Computed values

Compound & Symmetry & Theory & ⟨d⟩ from the Nb site to its 6 NNs [angstrom] \\
\hline
WNb2C3 & Cm & r²SCAN & 2.262 \\
W2NbS3Se3 & Cm & r2SCAN+D3(BJ) & 2.478 \\
Sc₄NbTe₄ & C2/m, no. 12 & r²SCAN & 2.945 \\
ordered NbS₁.₅Se₀.₅ & Pm, no. 6 & r2SCAN+D3(BJ) & 2.505 \\
HfNbMo2N4 & P2/m & GGA-PBEsol & 2.211 \\